First-principles data

r²SCAN predicts that the Al_Hf-Si_Hf complex in monoclinic hafnium oxide (P21/c, no. 14) (charge -1, C1 symmetry, local vibrational mode: the 2nd highest of 3) (remark: its lab check passed, but had no case like this) has a Δω_harm (²⁸Si→³⁰Si at defect Si) of -8.3 cm⁻¹. r²SCAN gives H_i diffusion in dinickel silicide (Pnma, no. 62) (at the highest-energy transition state for diffusion along [010], H coordinated by 2 Ni and 1 Si) a partial charge on hydrogen from Bader analysis of -0.28 e and a volume of the H atom's Bader basin of 3.0 Å^3.